Simulation summary

Task: estimate the r²SCAN on HSE06 geometries result for Fe on Ga's site next to Li on Ga's site in wurtzite GaN in P63mc (charge -2, spin 5/2, about Cs symmetry, nucleus: Ga with 4 N at 1.93 to 1.96 Å, 3.21 Å from the atom with the most spin, mean of 2 alike).
Answer: quadrupole coupling eQVzz/h of ⁶⁹Ga -5.68 MHz and net spin on the atom (in its Voronoi cell) 0.011 electrons